a free-standing (101) film of 8 cation layers cut from polar orthorhombic (Pca21) ZrO2, polar axis c, at +1.5% biaxial strain, bare by r²SCAN+rVV10 (remark: not checked against measurements; it may have no barrier to the lower form; only metastable) => average Bader charge on the cations of cation plane 1, counting from the surface with positive polarization charge 2.59 e, average Bader charge on the cations of cation plane 2, counting from the surface with positive polarization charge 2.67 e, average Bader charge on the cations of cation plane 3, counting from the surface with positive polarization charge 2.68 e, average Bader charge on the cations of cation plane 4, counting from the surface with positive polarization charge 2.68 e, average Bader charge on the cations of cation plane 5, counting from the surface with positive polarization charge 2.69 e, average Bader charge on the cations of cation plane 6, counting from the surface with positive polarization charge 2.68 e